Simulation summary

At the r2SCAN+rVV10 level, the reaction P-O + H2S → P-SH + H-O of one molecule with one P-O bond in borophosphosilicate glass (Si<sub>28</sub>B<sub>6</sub>P<sub>4</sub>O<sub>75</sub>, B:P:Si = 3:2:14) (at one 1.57 Å bond picked for a low transition state and for a low product, with the attacked P bonded to 4 O, and the leaving O to 1 P and 1 Si at an angle of 151° to the bond, in the product) (remark: the glass is a bond-switching model) shows an interatomic distance from the attacked P center to the leaving-group O of 3.10 Å, a distance between the attacked P and the S of the molecule of 2.05 Å, a distance d(S–H) between the molecule's S and the H being transferred of 4.34 Å and a distance between the leaving O and the transferred H of 0.99 Å. At the r²SCAN level, He bound to the N vacancy in hafnium nitride HfN (Fm-3m, cubic) (He next to 3 Hf and 3 N) shows a shortest helium-hafnium distance of 1.97 Å, a shortest helium-nitrogen distance of 2.30 Å and a He–vacancy distance (vacancy on the nearest ideal N site) of 1.21 Å. According to DD-RSH-CAM, the Si<sub>i</sub> defect in luzonite Ga<sub>3</sub>AlAs<sub>4</sub> (an ordered alloy) (remark: a charge may not be stable; a lower state may be missing; the guest may have taken a host atom's site; a further charge may be stable; this method missed its lab check) has a most positive stable charge state of 4 e. According to BEEF-vdW on rev-vdW-DF2 geometries, an ordered monolayer of the phosphonic acid C8H19O3P (R-PO(OH)2 → RPO3H* + ½ H2, R = octyl) on pristine RuAl(110) (3.99 molecules per nm², 1 per cell) (remark: this kind of calculation missed its lab check; r2SCAN+rVV10's magnetism here may be an artefact; such changes were mostly too negative) has a work function difference (coated minus uncoated) of -0.95 eV.